Relaxed structures from a DFT study of these cases:
- bis(ethylcyclopentadienyl)ruthenium adsorbed on a full inhibitor layer of butylphosphonic acid (bound by BuPO3H2 → PC4H10O3* + H*; 2.8 per nm²) on wurtzite CoO(0001) with 5.7 bridging OH per nm² (a model of cobalt's native oxide)
- the reaction [C4H9O3P]H* + Ru(EtCp)2 → [C4H9O3P]Ru(EtCp)* + EtCpH (Ru(EtCp)2 = bis(ethylcyclopentadienyl)ruthenium) at a full inhibitor layer of butylphosphonic acid (bound by BuPO3H2 → PC4H10O3* + H*; 2.8 per nm²) on wurtzite CoO(0001) with 5.7 bridging OH per nm² (a model of cobalt's native oxide)
- the reaction O-H* + Ru(EtCp)2 → O-Ru(EtCp)* + EtCpH (Ru(EtCp)2 = bis(ethylcyclopentadienyl)ruthenium) at a full inhibitor layer of butylphosphonic acid (bound by BuPO3H2 → PC4H10O3* + H*; 2.8 per nm²) on wurtzite CoO(0001) with 5.7 bridging OH per nm² (a model of cobalt's native oxide)
- bis(ethylcyclopentadienyl)ruthenium adsorbed on a full inhibitor layer of butylphosphonic acid (bound by BuPO3H2 → PC4H10O3* + H*; 2.8 per nm²), less one molecule per cell, on wurtzite CoO(0001) with 5.7 bridging OH per nm² (a model of cobalt's native oxide)
- the reaction Ru(EtCp)2 → C14H17Ru* + H* (by C-H scission, and then H2O leaves to the gas; Ru(EtCp)2 = bis(ethylcyclopentadienyl)ruthenium) at a full inhibitor layer of butylphosphonic acid (bound by BuPO3H2 → PC4H10O3* + H*; 2.8 per nm²), less one molecule per cell, on wurtzite CoO(0001) with 5.7 bridging OH per nm² (a model of cobalt's native oxide)
- the reaction O-H* + Ru(EtCp)2 → O-Ru(EtCp)* + EtCpH (Ru(EtCp)2 = bis(ethylcyclopentadienyl)ruthenium) at a full inhibitor layer of butylphosphonic acid (bound by BuPO3H2 → PC4H10O3* + H*; 2.8 per nm²), less one molecule per cell, on wurtzite CoO(0001) with 5.7 bridging OH per nm² (a model of cobalt's native oxide)
- the reaction [C4H9O3P]* + Ru(EtCp)2 → EtCp* + [C4H9O3P]Ru(EtCp)* (Ru(EtCp)2 = bis(ethylcyclopentadienyl)ruthenium) at a full inhibitor layer of butylphosphonic acid (bound by BuPO3H2 → PC4H10O3* + H*; 2.8 per nm²), less one molecule per cell, on wurtzite CoO(0001) with 5.7 bridging OH per nm² (a model of cobalt's native oxide)

They can include metastable forms and reference structures, such as a clean host or a free molecule. Learned potentials proposed many of the starting structures, and made any amorphous part.

A slab (C12Co48H49O65P3), relaxed in r2SCAN+rVV10 with the first 40 atoms held:
177
Lattice="12.7368 0 0 -6.3684 11.0304 0 0 0 27.5" pbc="T T F"
H 1.754 0.906 6
H 8.122 0.905 6.001
H 0.161 3.662 6
H 6.529 3.664 6.001
H -1.429 6.42 6.001
H 4.937 6.42 6
H -3.023 9.176 6.001
H 3.343 9.177 6.001
O 1.616 0.841 6.953
O 7.983 0.842 6.953
O 4.662 0.851 7.036
O 11.029 0.853 7.035
O 0.023 3.599 6.952
O 3.07 3.609 7.035
O 6.391 3.6 6.953
O 9.437 3.61 7.036
O -1.568 6.356 6.953
O 1.477 6.366 7.035
O 4.799 6.357 6.953
O 7.845 6.368 7.035
O -3.161 9.113 6.953
O -0.115 9.124 7.035
O 3.206 9.114 6.953
O 6.253 9.125 7.036
Co -0.131 1.685 7.573
Co 6.237 1.686 7.574
Co -1.722 4.443 7.574
Co 4.645 4.444 7.574
Co -3.314 7.199 7.574
Co 3.053 7.201 7.574
Co -4.906 9.958 7.574
Co 1.461 9.959 7.574
Co 3.227 1.888 7.74
Co 9.595 1.89 7.74
Co 1.635 4.645 7.739
Co 8.002 4.647 7.74
Co 0.044 7.403 7.741
Co 6.411 7.405 7.739
Co -1.549 10.16 7.74
Co 4.818 10.162 7.739
O 6.353 1.835 9.522
O -0.019 1.874 9.527
O 4.727 4.532 9.526
O -1.631 4.6 9.534
O -3.229 7.335 9.536
O 3.115 7.366 9.533
O -4.809 10.113 9.535
O 1.547 10.117 9.546
O 3.111 1.837 9.681
O 9.506 1.857 9.674
O 1.534 4.616 9.691
O 7.933 4.587 9.687
O -0.011 7.316 9.693
O 6.286 7.346 9.659
O -1.611 10.056 9.678
O 4.72 10.083 9.674
Co 4.751 0.916 10.178
Co 7.911 0.91 10.242
Co 11.137 0.937 10.215
Co 6.315 3.655 10.228
Co 4.671 6.383 10.159
Co -3.253 9.159 10.222
Co 1.501 0.9 10.255
Co -0.077 3.692 10.308
Co 3.122 3.7 10.321
Co 9.559 3.706 10.339
Co -1.644 6.414 10.259
Co 7.903 6.454 10.266
Co 0.004 9.157 10.323
Co 3.102 9.17 10.262
Co 6.346 9.198 10.274
Co 1.588 6.443 10.411
O 4.723 0.904 12.118
O 11.094 0.904 12.141
O 4.725 6.2 12.065
O 1.532 0.827 12.228
O 7.976 0.936 12.209
O 6.391 3.58 12.191
O -0.075 3.655 12.231
O -1.652 6.43 12.193
O 7.778 6.486 12.216
O -3.198 9.135 12.186
O 3.133 9.177 12.236
O 6.35 9.178 12.222
O 3.061 3.681 12.283
O 9.52 3.716 12.295
O -0.008 9.157 12.289
O 1.688 6.509 12.355
Co -0.038 1.836 12.787
Co 3.113 1.811 12.76
Co 6.344 1.76 12.789
Co 4.759 4.443 12.787
Co 7.903 4.637 12.825
Co -3.262 7.281 12.755
Co 6.158 7.337 12.848
Co -1.625 10.105 12.766
Co 1.576 10.13 12.84
Co 4.737 10.102 12.839
Co 9.576 1.88 12.876
Co 3.325 7.338 12.9
Co -4.786 10.03 12.868
Co -1.626 4.643 13.141
Co 1.512 4.623 13.111
Co -0.045 7.324 13.058
O -0.02 5.546 14.051
O 4.776 7.607 14.213
O -0.35 1.749 14.739
O 3.404 1.679 14.738
O 9.861 1.411 14.805
O 5.941 1.578 14.755
O 5.172 4.305 14.799
O 7.743 5.07 14.784
O -3.459 7.115 14.753
H 4.812 8.379 14.795
O -4.413 9.649 14.843
O 5.006 10.433 14.768
O -1.795 10.475 14.773
O 1.549 10.604 14.833
H 5.454 3.378 14.944
O -0.817 7.973 14.932
H 7.188 0.212 14.984
H 8.714 0.154 14.959
O 1.626 3.618 14.951
O -2.489 4.788 14.981
H 5.994 4.818 14.969
H -0.051 5.557 15.011
H -1.715 7.583 15.02
H -4.27 8.679 14.956
H -3.507 10.008 14.982
H 2.373 2.994 15.07
H 0.827 3.064 15.078
H -0.96 8.93 15.064
P 4.632 0.919 15.245
P 11.25 0.853 15.252
P 9.068 5.673 15.327
H 8.818 2.296 16.058
H 7.723 3.331 16.083
O 8.131 2.659 16.645
C 11.275 0.888 17.043
C 4.641 0.953 17.033
H 6.837 6.543 16.957
H 10.704 2.975 17.13
C 8.892 5.88 17.098
H 7.998 7.847 17.105
H 6.755 0.645 17.258
H 4.654 2.01 17.315
H -0.568 10.19 17.328
H 12.094 0.242 17.374
H 10.343 0.422 17.383
H 3.687 0.54 17.378
H -0.322 2.686 17.38
H 8.726 4.884 17.522
H -2.884 6.241 17.482
C 7.76 6.841 17.469
C 5.83 0.208 17.646
C -1.32 2.3 17.616
H 5.493 7.698 18.812
C 7.506 6.903 18.969
H 6.737 8.929 19.023
C 11.192 2.333 19.123
C 5.859 0.279 19.172
H 6.939 2.152 19.249
H -2.137 4.412 19.241
H 10.191 1.943 19.34
H 7.215 5.908 19.325
C 6.432 7.923 19.325
H 5.202 2.334 19.486
H -0.412 4.145 19.499
H 8.441 7.152 19.485
H 0.307 10.673 19.526
H -0.835 1.656 19.614
H -1.433 10.88 19.58
C 6.058 1.693 19.704
C -1.407 3.737 19.696
H 6.233 7.944 20.398
H 6.192 1.692 20.786
H -1.567 3.749 20.776

A slab (C26Co48H67O65P3Ru), relaxed in r2SCAN+rVV10 with the first 40 atoms held:
210
Lattice="12.7368 0 0 -6.3684 11.0304 0 0 0 30" pbc="T T F"
H 1.754 0.906 6
H 8.122 0.905 6.001
H 0.161 3.662 6
H 6.529 3.664 6.001
H -1.429 6.42 6.001
H 4.937 6.42 6
H -3.023 9.176 6.001
H 3.343 9.177 6.001
O 1.616 0.841 6.953
O 7.983 0.842 6.953
O 4.662 0.851 7.036
O 11.029 0.853 7.035
O 0.023 3.599 6.952
O 3.07 3.609 7.035
O 6.391 3.6 6.953
O 9.437 3.61 7.036
O -1.568 6.356 6.953
O 1.477 6.366 7.035
O 4.799 6.357 6.953
O 7.845 6.368 7.035
O -3.161 9.113 6.953
O -0.115 9.124 7.035
O 3.206 9.114 6.953
O 6.253 9.125 7.036
Co -0.131 1.685 7.573
Co 6.237 1.686 7.574
Co -1.722 4.443 7.574
Co 4.645 4.444 7.575
Co -3.314 7.199 7.574
Co 3.053 7.201 7.575
Co -4.906 9.958 7.574
Co 1.461 9.959 7.574
Co 3.227 1.888 7.74
Co 9.595 1.89 7.74
Co 1.635 4.645 7.739
Co 8.002 4.647 7.74
Co 0.044 7.403 7.741
Co 6.411 7.405 7.74
Co -1.549 10.16 7.74
Co 4.818 10.162 7.739
O -0.056 1.848 9.522
O 6.332 1.844 9.543
O -1.641 4.598 9.516
O 4.757 4.633 9.536
O 3.15 7.348 9.542
O -3.256 7.36 9.538
O -4.856 10.129 9.53
O 1.526 10.086 9.562
O 3.188 1.815 9.671
O 9.472 1.796 9.659
O 1.529 4.556 9.668
O 7.923 4.629 9.69
O -0.052 7.339 9.681
O 6.36 7.333 9.69
O 4.722 10.044 9.681
O -1.621 10.077 9.672
Co 1.531 0.932 10.179
Co 11.1 0.895 10.217
Co -0.102 3.663 10.243
Co 3.179 3.687 10.226
Co 6.317 3.674 10.229
Co 9.528 3.663 10.242
Co -1.69 6.419 10.219
Co 1.568 6.422 10.249
Co -3.269 9.198 10.204
Co 4.783 0.888 10.321
Co 7.873 0.881 10.275
Co 4.728 6.453 10.272
Co 3.092 9.159 10.279
Co 6.344 9.171 10.335
Co 7.949 6.464 10.414
Co -0.042 9.181 10.367
O 11.077 0.866 12.143
O 1.601 1.058 12.13
O -3.309 9.254 12.135
O 7.936 0.88 12.24
O 9.509 3.589 12.165
O -0.094 3.663 12.2
O 3.171 3.708 12.175
O 6.365 3.678 12.199
O -1.68 6.33 12.154
O 1.558 6.357 12.197
O 4.78 6.514 12.231
O 4.762 0.827 12.254
O -0.111 9.1 12.326
O 3.108 9.135 12.259
O 6.331 9.151 12.294
O 7.931 6.476 12.388
Co -0.072 1.813 12.729
Co 4.793 4.643 12.735
Co -4.859 10.231 12.708
Co 6.359 1.845 12.83
Co 3.227 1.882 12.825
Co 1.538 4.535 12.814
Co -0.061 7.214 12.807
Co -3.166 7.43 12.842
Co 9.524 1.805 12.929
Co -1.698 4.537 12.901
Co 7.98 4.576 12.878
Co 3.134 7.314 12.926
Co 1.495 10.056 12.851
Co 4.715 10.067 12.853
Co -1.723 10.031 13.127
Co 6.291 7.354 13.154
O -2.094 8.283 14.285
H -4.702 8.502 14.47
O -4.546 10.827 14.608
O -0.17 1.619 14.723
O 8.381 4.153 14.716
O 4.415 4.82 14.668
H 1.28 0.587 14.815
O 10.009 1.557 14.811
O 6.143 1.719 14.775
O 3.635 2.255 14.829
O 1.368 3.866 14.765
H 3.741 5.572 14.84
O -0.173 6.764 14.82
O 2.841 6.82 14.772
H -0.959 7.428 14.835
O 1.305 10.27 14.823
O 4.975 10.433 14.768
H 0.581 3.292 14.9
O -1.825 4.545 14.851
H 7.112 5.969 14.885
H 1.901 6.64 14.934
H -3.598 10.931 14.89
H 2.124 3.294 15.009
H 4.068 3.957 14.968
H -0.64 5.908 14.972
O -1.981 10.906 14.98
H 7.512 0.16 15.085
H -2.617 8.443 15.085
P 11.3 0.867 15.241
P 4.78 1.32 15.336
C 6.67 6.885 15.269
C 7.381 8.146 15.255
H 2.011 9.845 15.432
P 9.526 4.759 15.546
O -3.412 6.232 15.816
H 3.038 8.164 15.784
H 3.9 9.447 15.805
O 3.089 9.066 16.198
C 7.008 8.924 16.371
H -5.574 9.98 16.487
C 6.101 6.814 16.602
H 5.541 4.762 16.702
H 1.386 1.413 16.882
H 9.744 2.814 16.862
H 3.348 6.013 16.903
H -1.836 9.403 16.928
C 11.399 0.857 17.048
H -0.653 2.916 17.028
H -0.138 10.713 17.032
C 4.927 1.406 17.126
C 9.566 3.861 17.103
C 6.28 8.056 17.234
H 7.061 1.191 17.336
C 5.466 5.659 17.316
Ru -4.163 7.721 17.302
H 10.367 0.849 17.407
H 4.982 2.455 17.437
H 7.453 3.593 17.375
H 5.459 10.929 17.351
C 6.161 0.621 17.593
H 4.013 0.983 17.556
C -0.539 2.024 17.649
H 1.633 3.785 17.621
H -1.424 6.842 17.641
H -2.309 4.235 17.666
C -2.387 8.852 17.677
C 0.946 1.741 17.831
C 4.02 5.904 17.753
C 8.299 4.013 17.929
H 8.089 5.08 18.058
C -2.149 7.506 18.089
H 6.05 5.47 18.22
H 5.833 8.334 18.179
C 1.686 2.968 18.345
H 3.94 6.819 18.345
H 3.669 5.075 18.371
H -3.899 10.346 18.404
H 1.064 0.909 18.534
H 2.739 2.759 18.536
C -3.481 9.352 18.466
H -0.963 2.279 18.627
H 0.94 9.495 18.921
C 6.158 0.293 19.08
C -3.096 7.162 19.1
H 8.457 2.267 19.189
H 1.922 10.924 19.206
H 1.244 3.327 19.279
C 8.4 3.357 19.302
C -3.93 8.31 19.346
H -1.143 10.806 19.33
H 6.525 9.934 19.467
C 0.974 10.444 19.461
H -3.168 6.214 19.614
H 6.167 1.218 19.664
H 6.276 3.487 19.736
H 9.34 3.658 19.78
C 7.233 3.729 20.207
H 7.049 7.57 20.281
H 7.23 4.804 20.409
C 7.751 8.402 20.405
C 7.001 9.728 20.427
H 0.985 10.225 20.53
H -5.058 10.556 20.645
H 7.274 3.207 21.165
H 6.223 9.723 21.191
H -4.507 8.245 21.378

A slab (C26Co48H65O64P3Ru), relaxed in r2SCAN+rVV10 with the first 40 atoms held:
207
Lattice="12.7368 0 0 -6.3684 11.0304 0 0 0 30" pbc="T T F"
H 1.754 0.906 6
H 8.122 0.905 6.001
H 0.161 3.662 6
H 6.529 3.664 6.001
H -1.429 6.42 6.001
H 4.937 6.42 6
H -3.023 9.176 6.001
H 3.343 9.177 6.001
O 1.616 0.841 6.953
O 7.983 0.842 6.953
O 4.662 0.851 7.036
O 11.029 0.853 7.035
O 0.023 3.599 6.952
O 3.07 3.609 7.035
O 6.391 3.6 6.953
O 9.437 3.61 7.036
O -1.568 6.356 6.953
O 1.477 6.366 7.035
O 4.799 6.357 6.953
O 7.845 6.368 7.035
O -3.161 9.113 6.953
O -0.115 9.124 7.035
O 3.206 9.114 6.953
O 6.253 9.125 7.036
Co -0.131 1.685 7.573
Co 6.237 1.686 7.574
Co -1.722 4.443 7.574
Co 4.645 4.444 7.575
Co -3.314 7.199 7.574
Co 3.053 7.201 7.575
Co -4.906 9.958 7.574
Co 1.461 9.959 7.574
Co 3.227 1.888 7.74
Co 9.595 1.89 7.74
Co 1.635 4.645 7.739
Co 8.002 4.647 7.74
Co 0.044 7.403 7.741
Co 6.411 7.405 7.74
Co -1.549 10.16 7.74
Co 4.818 10.162 7.739
O 6.342 1.846 9.52
O -0.029 1.857 9.527
O -1.632 4.601 9.53
O 4.718 4.577 9.547
O -3.21 7.351 9.527
O 3.138 7.351 9.535
O -4.815 10.114 9.544
O 1.56 10.096 9.547
O 3.098 1.85 9.681
O 9.503 1.853 9.667
O 1.53 4.587 9.675
O 7.935 4.571 9.677
O -0.026 7.329 9.676
O 6.282 7.34 9.685
O -1.611 10.059 9.676
O 4.707 10.071 9.677
Co 4.736 0.919 10.163
Co 7.907 0.898 10.212
Co 11.126 0.926 10.216
Co 6.302 3.669 10.22
Co 7.936 6.441 10.211
Co -3.25 9.17 10.228
Co 1.496 0.907 10.269
Co -0.081 3.681 10.297
Co 3.12 3.709 10.337
Co 9.564 3.699 10.331
Co -1.635 6.414 10.264
Co 1.575 6.431 10.349
Co 4.658 6.395 10.261
Co 3.104 9.14 10.295
Co 0.003 9.159 10.332
Co 6.338 9.213 10.275
O 4.684 0.898 12.099
O 11.057 0.892 12.139
O 1.517 0.838 12.245
O 7.956 0.916 12.17
O -0.064 3.64 12.212
O 6.391 3.619 12.181
O 4.697 6.323 12.237
O -1.633 6.432 12.188
O 7.851 6.449 12.169
O 1.63 6.461 12.246
O -3.211 9.146 12.193
O 3.111 3.713 12.301
O 9.537 3.708 12.282
O 3.156 9.094 12.266
O -0.009 9.168 12.289
O 6.318 9.204 12.255
Co 6.233 7.353 12.603
Co 6.321 1.768 12.698
Co -0.079 1.83 12.787
Co 3.102 1.838 12.77
Co 7.939 4.617 12.846
Co -3.221 7.296 12.769
Co -1.623 10.108 12.78
Co 1.611 10.099 12.824
Co 9.534 1.873 12.86
Co 4.782 4.492 12.859
Co -4.786 10.047 12.882
Co 4.686 10.101 12.86
Co -1.583 4.642 13.111
Co 1.519 4.627 13.122
Co -0.008 7.325 13.065
Co 3.166 7.28 13.116
O 0.01 5.558 14.045
O 5.922 1.54 14.66
O 3.398 1.693 14.745
O -0.494 1.777 14.723
H 7.096 0.359 14.823
O 9.738 1.447 14.814
O 1.471 3.426 14.825
O 5.341 4.18 14.8
O 7.83 5.103 14.807
O -3.387 7.123 14.763
O -1.845 10.472 14.787
O 4.895 10.465 14.759
O 1.452 10.72 14.757
H 8.625 0.258 14.907
H 5.666 3.253 14.887
O -2.418 4.772 14.925
O -0.806 7.992 14.912
O -4.438 9.648 14.857
H 2.221 2.835 15.042
H 0.656 2.897 14.983
H 6.123 4.731 15.016
H 0.044 5.581 15.007
C 2.89 7.052 15.039
H -1.718 7.633 15.004
H -4.29 8.684 14.988
H -3.534 10.01 15.006
H -0.905 8.947 15.081
P 4.623 0.921 15.231
P 11.122 0.873 15.252
P 9.18 5.679 15.334
H 3.337 4.875 15.392
C 2.856 5.778 15.723
H 2.026 8.998 15.757
H 7.791 3.571 15.947
C 2.19 7.948 15.927
H 8.571 2.288 16.016
H 6.602 6.57 16.185
H 5.901 9.153 16.4
O 7.899 2.789 16.509
C 2.109 5.889 16.936
C 11.177 0.869 17.041
C 4.731 1.014 17.016
C 6.051 7.003 17.006
Ru 3.887 7.151 17.028
C 9.155 5.816 17.135
C 1.698 7.249 17.075
C 5.693 8.382 17.126
H 0.143 10.806 17.07
H 5.159 1.998 17.235
H 12.101 0.353 17.325
H -0.826 2.881 17.323
H -4.154 7.899 17.266
H 10.349 0.23 17.373
H 3.716 0.998 17.425
H 10.164 2.739 17.398
H -2.42 7.625 17.372
H 6.009 4.303 17.547
H -2.782 5.162 17.491
H 8.222 5.388 17.503
H -1.336 9.984 17.528
H 1.898 5.086 17.628
C -0.79 10.927 17.632
C 11.095 2.248 17.692
C -3.395 7.231 17.684
H -0.201 7.836 17.792
C 5.558 6.29 18.148
C 0.84 7.84 18.145
C 4.973 8.534 18.348
H 1.115 8.892 18.264
C 5.792 4.847 18.472
H 3.744 4.166 18.578
H 6.931 2.059 18.741
H 4.571 9.454 18.745
H 7.998 0.68 18.866
C 4.886 7.253 18.972
C 5.915 0.158 19.101
H 6.7 4.761 19.087
C 11.156 2.16 19.214
C 4.637 4.174 19.204
C -3.499 7.265 19.204
C 7.084 1.121 19.275
H -4.048 9.354 19.341
H 0.591 6.09 19.408
H -0.612 1.748 19.518
H 4.891 3.146 19.47
H -1.088 4.249 19.528
H 8.253 6.883 19.496
C 0.917 7.129 19.49
H -2.314 9.054 19.51
H 5.024 0.54 19.613
H 10.397 1.449 19.561
H 9.926 3.886 19.645
H -2.756 6.585 19.636
H -0.211 10.239 19.587
C -3.306 8.669 19.759
C -1.813 3.509 19.879
H 4.41 7.048 19.919
H 1.941 7.129 19.866
H 4.392 4.701 20.128
H 0.276 7.617 20.227
H 7.261 1.347 20.328
H -3.406 8.69 20.846
H -1.725 3.445 20.965

A slab (C26Co48H67O65P3Ru), relaxed in r2SCAN+rVV10 with the first 40 atoms held:
210
Lattice="12.7368 0 0 -6.3684 11.0304 0 0 0 30" pbc="T T F"
H 1.754 0.906 6
H 8.122 0.905 6.001
H 0.161 3.662 6
H 6.529 3.664 6.001
H -1.429 6.42 6.001
H 4.937 6.42 6
H -3.023 9.176 6.001
H 3.343 9.177 6.001
O 1.616 0.841 6.953
O 7.983 0.842 6.953
O 4.662 0.851 7.036
O 11.029 0.853 7.035
O 0.023 3.599 6.952
O 3.07 3.609 7.035
O 6.391 3.6 6.953
O 9.437 3.61 7.036
O -1.568 6.356 6.953
O 1.477 6.366 7.035
O 4.799 6.357 6.953
O 7.845 6.368 7.035
O -3.161 9.113 6.953
O -0.115 9.124 7.035
O 3.206 9.114 6.953
O 6.253 9.125 7.036
Co -0.131 1.685 7.573
Co 6.237 1.686 7.574
Co -1.722 4.443 7.574
Co 4.645 4.444 7.575
Co -3.314 7.199 7.574
Co 3.053 7.201 7.575
Co -4.906 9.958 7.574
Co 1.461 9.959 7.574
Co 3.227 1.888 7.74
Co 9.595 1.89 7.74
Co 1.635 4.645 7.739
Co 8.002 4.647 7.74
Co 0.044 7.403 7.741
Co 6.411 7.405 7.74
Co -1.549 10.16 7.74
Co 4.818 10.162 7.739
O 6.348 1.85 9.522
O -0.025 1.857 9.526
O -1.638 4.593 9.533
O 4.719 4.585 9.548
O -3.22 7.342 9.529
O 3.136 7.341 9.539
O -4.8 10.117 9.533
O 1.557 10.1 9.55
O 3.109 1.86 9.681
O 9.493 1.854 9.667
O 1.523 4.587 9.678
O 7.932 4.576 9.681
O -0.027 7.322 9.679
O 6.281 7.33 9.672
O -1.612 10.059 9.677
O 4.69 10.069 9.675
Co 4.744 0.92 10.159
Co 7.903 0.898 10.228
Co 11.121 0.929 10.19
Co 6.3 3.674 10.224
Co 7.92 6.445 10.238
Co -3.248 9.159 10.228
Co 6.341 9.201 10.231
Co 1.507 0.906 10.253
Co -0.086 3.679 10.301
Co 3.122 3.721 10.335
Co 9.554 3.698 10.338
Co -1.642 6.409 10.258
Co 4.668 6.404 10.283
Co 3.092 9.129 10.296
Co 0.002 9.155 10.326
Co 1.575 6.429 10.362
O 4.702 0.903 12.097
O 11.058 0.906 12.12
O 1.546 0.845 12.224
O 7.961 0.92 12.192
O -0.078 3.623 12.22
O 6.38 3.623 12.188
O -1.635 6.416 12.185
O 4.724 6.362 12.24
O 7.846 6.453 12.188
O -3.203 9.126 12.194
O 6.332 9.229 12.183
O 3.108 3.734 12.304
O 9.519 3.696 12.292
O 1.63 6.454 12.266
O 3.127 9.074 12.276
O -0.011 9.163 12.285
Co 6.327 1.777 12.719
Co 3.12 1.855 12.746
Co 4.682 10.1 12.742
Co -0.062 1.808 12.765
Co 4.781 4.534 12.844
Co -3.222 7.277 12.786
Co 6.273 7.381 12.79
Co -4.783 10.046 12.841
Co -1.627 10.109 12.761
Co 1.596 10.101 12.836
Co 9.546 1.867 12.88
Co 7.925 4.625 12.855
Co -1.601 4.63 13.109
Co 1.501 4.617 13.123
Co -0.022 7.319 13.054
Co 3.176 7.261 13.132
O -0.009 5.553 14.047
O -0.386 1.57 14.712
O 5.915 1.553 14.686
O 3.396 1.72 14.725
O 5.962 7.865 14.719
O 4.89 10.311 14.716
O 9.826 1.351 14.817
O 1.43 3.402 14.833
O 5.334 4.234 14.803
O 7.828 5.062 14.839
O -3.361 7.069 14.782
H 5.719 8.817 14.828
O -4.458 9.649 14.834
O -1.865 10.484 14.766
O 1.445 10.713 14.78
H 8.633 0.228 14.927
H 7.102 0.364 14.857
H 5.606 3.292 14.89
O -2.424 4.703 14.936
O -0.817 8.002 14.901
H 0.635 2.84 14.965
H 2.19 2.814 15.025
H 6.161 4.732 14.999
H 0.02 5.566 15.009
H -1.718 7.615 15.003
H -4.378 8.683 14.981
H -0.945 8.958 15.047
H -3.537 9.972 14.977
C 2.94 7.011 15.093
P 11.188 0.727 15.235
P 4.604 0.929 15.222
H 5.194 7.413 15.158
P 9.187 5.628 15.348
H 3.265 4.816 15.444
C 2.792 5.732 15.753
H 2.117 8.985 15.786
C 2.215 7.924 15.947
H 7.819 3.462 15.989
H 8.698 2.244 16.069
O 8.004 2.707 16.567
H 6.566 6.394 16.81
C 1.943 5.853 16.895
C 11.267 0.693 17.023
C 4.667 0.999 17.01
C 1.586 7.23 17.029
H 5.921 8.993 17.099
H 0.026 10.725 17.101
C 9.177 5.761 17.155
Ru 3.746 7.02 17.21
H -4.298 7.796 17.247
H 12.172 0.133 17.282
H 5.124 1.963 17.254
H -0.583 2.636 17.31
H 10.416 0.096 17.374
H 3.64 1.019 17.388
H 10.401 2.639 17.408
H -2.559 7.654 17.425
H -2.689 5.194 17.496
H 8.304 5.228 17.538
C 5.889 6.798 17.547
H -0.266 8.095 17.527
H -1.5 9.956 17.493
H 1.64 5.051 17.553
C -0.92 10.872 17.634
C 11.293 2.069 17.685
C -3.512 7.186 17.703
C 5.541 8.179 17.696
H 5.835 4.117 17.915
C 0.671 7.843 18.038
H 3.416 3.813 18.337
H 1.1 8.795 18.368
C 5.195 6.037 18.535
C 5.383 4.578 18.801
C 4.619 8.281 18.778
H 7.822 0.626 18.949
H 6.729 1.989 18.87
H -0.182 6.062 18.927
C 5.742 0.057 19.118
H 4.169 9.19 19.149
C 11.374 1.958 19.204
C 4.106 3.837 19.181
C 0.36 6.958 19.236
C -3.677 7.223 19.217
C 4.399 6.964 19.288
H -4.395 9.262 19.318
C 6.891 1.028 19.36
H -0.487 1.358 19.477
H 4.325 2.811 19.483
H -0.404 3.868 19.548
H 8.097 6.769 19.476
H -2.649 9.105 19.538
H 4.833 0.409 19.618
H 10.499 1.409 19.569
H -2.166 3.922 19.64
H 6.12 4.465 19.607
H -0.385 10.123 19.576
H -2.902 6.604 19.683
H 1.275 6.639 19.74
C -3.613 8.642 19.765
C -1.287 3.319 19.881
H 3.597 4.326 20.015
H -0.265 7.484 19.961
H 3.752 6.714 20.115
H 7.04 1.208 20.426
H -3.748 8.664 20.847
H -1.231 3.229 20.967
